DFT results

monoclinic hafnium dioxide (P2₁/c), neutral Hf-site vacancy (V_Hf), 24-atom cell / DFT-PBE / computed largest Eg near the Fermi energy 3.701 eV / computed energy separation between the highest filled and lowest empty states 0.000 eV; vs expt.: undoped HfO2 (monoclinic, P21/c): band gap 6.0 eV (approximate)